Computed values

The (0001) surface of Zr3Al [P63/mmc] (7.5 Å film) was studied in PBEsol, where its electronic DOS in a window of about ±0.2 eV centered on the Fermi energy equals 1.798 states/eV per atom.
a (001)-oriented cubic sodium thioantimonate surface (film thickness 14.2 Å) was studied in HSE06@PBE, where its calculated E_g equals 3.14 eV.
a (0001)-oriented MgNi4S6 surface [R-3, rhombohedral] (film thickness 10.7 Å) was studied in LDA, where its electronic DOS in a window of about ±0.2 eV centered on the Fermi energy equals 0.744 states/eV per atom.
Within r²SCAN, the (010) surface of BaAg2SnS4 [I222] (3.6 Å film) is found to have an EA of 3.64 eV.
A (001) slab of BiPO4 (bismuth(III) phosphate) [Cmcm, orthorhombic] (film thickness 7.2 Å) was studied in PET-MAD-S 1.6 (machine-learned potential), where its surface formation energy equals 0.38 J m-2.
Within PBEsol, the (11-20) surface of InGa2PAs2 [P3m1] (6.1 Å film) is found to have an EA of 4.79 eV.
Silicon on the arsenic site in In2Al2N3As [Pm, monoclinic] (site fraction 1/4) was studied in PBE (remark: doubtful), where its total spin magnetic moment of the cell equals 0.387 Bohr magnetons and its maximum local spin moment equals 0.181 Bohr magnetons.
Within rSCAN, a (100)-oriented InGaP2 surface [Pmn21, orthorhombic] (film thickness 8.0 Å) is found to have an EA of 4.01 eV.
Within r²SCAN, a (100) slab of HfO2 (hafnium dioxide) [P42/nmc, tetragonal] (film thickness 9.0 Å) (remark: doubtful: it includes the strain energy of another functional's geometry) is found to have a surface formation energy of 1.79 J m-2.
Within PBE, LiYGa4 [P-6m2] is found to have an electronic DOS in a window of about ±0.4 eV centered on the Fermi energy of 0.135 states/eV per atom.
Within PBE, Bi substituting for Sn (site 1 of 2) in Li3Ag3Sn2 [Pmm2] (1 in 8) is found to have a unit-cell parameter a of 4.799 angstrom, a lattice constant b of 6.160 angstrom, a cell length c of 5.037 angstrom, a mean dopant–neighbour distance over the 12 closest atoms of 3.029 angstrom and a volumetric strain based on volume per atom of 1.231 %.
Within PBE+D3(BJ), a sheet of NbS2Cl2 [C2/m] (1 layer) is found to have an EA of 4.00 eV.
a (11-20)-oriented SnSiGe2 surface [P3m1, trigonal] (hydrogen-terminated film, 4.1 Å thick) was studied in PET-MAD-S 1.6 (machine-learned potential), where its surface formation energy with respect to the bulk and H2 molecules equals 0.373 J m-2.
Ga2In2AsSb3 [Cm, monoclinic] was studied in PET-OMat-S (machine-learned potential), where its V/N equals 31.5 A^3/atom.
A thin (010)-oriented layer of TaWMo (about 14 Å thick, orientation given in the ordered crystal's axes, with titanium in place of the outermost molybdenum) was studied in PBEsol, where its calculated E_g equals 0.00 eV.
The neutral nitrogen vacancy (next to 1 Mg and 3 Sn) in MgSnN2 (magnesium tin nitride) [R3m, rhombohedral] (28-atom cell, chemical potentials of the pure elements) was studied in RPBE (remark: doubtful: it includes the strain energy of another functional's geometry), where its E_form equals 1.21 eV.
Within PBEsol, MgNiO2 [P4/mmm, tetragonal] (remark: doubtful) is found to have a net spin moment of 0.08 Bohr magnetons per atom.
A thin (110)-oriented layer of KNaH2 (roughly 10 Å in thickness, a {100} face of the cubic parent, outermost potassium substituted with silver) was studied in LDA, where its EA equals 3.36 eV.
A (001) slab of reidite (zirconium orthosilicate) (film thickness 7.8 Å) was studied in LDA, where its EA equals 3.61 eV.
Hg4SeTeS2 [Pmm2, orthorhombic] was studied in PET-OMat-S (machine-learned potential), where its E_form equals -0.13 eV atom⁻¹.
Co2CSe [Pmn21, orthorhombic] was studied in SCAN (remark: doubtful: it includes the strain energy of another functional's geometry), where its E_form equals 0.27 eV atom⁻¹.
Al substituting for In in InGa3Se3S [P3m1] (1 in 4) was studied in PBE+D3(BJ), where its substitution energy E_sub equals -0.62 eV.
a (010)-oriented Sr3Ca2O5 surface [C2/m, monoclinic] (film thickness 7.0 Å) was studied in PBE (remark: doubtful), where its calculated minimum direct energy gap equals 2.403 eV.
Titanium on the niobium site (site 4 of 4) in Nb6AsP5 [C2, monoclinic] (site fraction 1/30) was studied in r²SCAN, where its unit-cell parameter a equals 4.744 angstrom, its lattice constant b equals 11.54 angstrom, its cell length c equals 7.494 angstrom, its mean dopant–neighbour distance over the 6 closest atoms equals 2.530 angstrom and its volumetric strain based on volume per atom equals -0.125 %.